Relaxed structures from a DFT study of gaseous S(OH)(OtBu); name: (tert-butoxo)(hydroxo)sulfur

They can include metastable forms and fragments. An ion may have rearranged or come apart. Learned potentials proposed many of the starting structures.

The neutral form of S(OH)(OtBu) (4 C, 10 H, 2 O and 1 S atoms, singlet), relaxed in ωB97X-D3(BJ):
17
pbc="F F F"
S 0.529 -1.048 2.108
O 0.14 -2.579 1.648
H -0.627 -2.863 2.166
C 0.251 -0.868 -0.977
C -0.073 0.331 -0.09
C -1.304 1.076 -0.596
C 1.124 1.268 0.047
O -0.483 -0.121 1.249
H 1.117 -1.424 -0.59
H -0.606 -1.555 -1.032
H 0.491 -0.52 -1.994
H -2.167 0.397 -0.653
H -1.114 1.488 -1.599
H -1.556 1.905 0.082
H 0.877 2.113 0.708
H 1.408 1.667 -0.939
H 1.991 0.734 0.463

The cation of S(OH)(OtBu) (4 C, 10 H, 2 O and 1 S atoms, charge +1, doublet), relaxed in ωB97X-D3(BJ):
17
pbc="F F F"
S -0.372 -0.991 2.273
O 0.6 -2.135 1.762
H 0.974 -2.653 2.503
C 0.014 -0.843 -1.232
C -0.186 0.291 -0.255
C -1.223 1.304 -0.677
C 1.086 0.892 0.297
O -0.945 -0.404 1.017
H 0.726 -1.591 -0.857
H -0.941 -1.328 -1.479
H 0.426 -0.413 -2.158
H -2.171 0.817 -0.944
H -0.84 1.822 -1.571
H -1.4 2.054 0.106
H 0.881 1.626 1.09
H 1.58 1.425 -0.529
H 1.79 0.126 0.655

The anion of S(OH)(OtBu) (4 C, 10 H, 2 O and 1 S atoms, charge -1, doublet), relaxed in ωB97X-D3(BJ):
17
pbc="F F F"
S 1.746 -2.444 2.123
O 0.38 -1.791 2.539
H -0.462 -0.667 1.629
C -0.166 -1.026 -0.926
C -0.299 0.265 -0.105
C -1.145 1.293 -0.862
C 1.096 0.835 0.193
O -0.989 0.006 1.106
H 0.431 -1.764 -0.366
H -1.165 -1.452 -1.118
H 0.33 -0.837 -1.895
H -2.151 0.886 -1.051
H -0.682 1.56 -1.827
H -1.255 2.208 -0.257
H 1.005 1.748 0.805
H 1.634 1.086 -0.739
H 1.69 0.094 0.751

The neutral form of S(OtBu) (4 C, 9 H, 1 O and 1 S atoms, doublet), relaxed in ωB97X-D3(BJ):
15
pbc="F F F"
S 1.775 -0.572 -2.076
C 0.336 1.405 -0.123
C -0.023 -0.076 -0.17
C 0.758 -0.887 0.859
C -1.526 -0.294 -0.031
O 0.267 -0.6 -1.52
H 1.415 1.55 -0.277
H 0.066 1.822 0.86
H -0.212 1.959 -0.9
H 1.841 -0.76 0.712
H 0.511 -1.956 0.774
H 0.502 -0.547 1.874
H -1.77 -1.363 -0.122
H -1.87 0.062 0.953
H -2.069 0.257 -0.813

The cation of S(OtBu) (4 C, 9 H, 1 O and 1 S atoms, charge +1, triplet), relaxed in ωB97X-D3(BJ):
15
pbc="F F F"
S 1.502 -1.28 -3.214
C 0.253 1.523 0.23
C -0.169 0.129 0.357
C 0.681 -0.823 1.076
C -1.481 -0.279 -0.151
O 0.953 -0.658 -1.984
H 0.799 1.512 -0.739
H 0.973 1.834 1
H -0.585 2.225 0.116
H 1.744 -0.544 1.047
H 0.511 -1.868 0.787
H 0.36 -0.708 2.136
H -1.551 -1.35 -0.377
H -2.167 -0.065 0.699
H -1.822 0.352 -0.984

The anion of S(OtBu) (4 C, 9 H, 1 O and 1 S atoms, charge -1, singlet), relaxed in ωB97X-D3(BJ):
15
pbc="F F F"
S 1.905 -0.538 -2.063
C 0.324 1.399 -0.121
C -0.019 -0.095 -0.211
C 0.745 -0.881 0.865
C -1.529 -0.293 -0.026
O 0.25 -0.605 -1.506
H 1.393 1.538 -0.341
H 0.093 1.803 0.881
H -0.252 1.961 -0.875
H 1.825 -0.803 0.669
H 0.469 -1.947 0.815
H 0.518 -0.498 1.876
H -1.78 -1.363 -0.114
H -1.864 0.071 0.961
H -2.078 0.252 -0.811
